DFT results

When the band of the torsion of OH bonded to Hf (mixed with the Hf-O stretch of OH bonded to Hf; one mode per cell) at the reacting site before the step O-H* + SiMe3Cl → O-SiMe3* + HCl on hydroxyl-terminated monoclinic HfO₂(1̄11) with 2.3 terminal and 2.3 bridged OH per nm² (1.3 nm² cell) is calculated with r2SCAN+rVV10 (remark: not checked against measurements), the infrared intensity per cell for polarization perpendicular to the surface is 61 km/mol.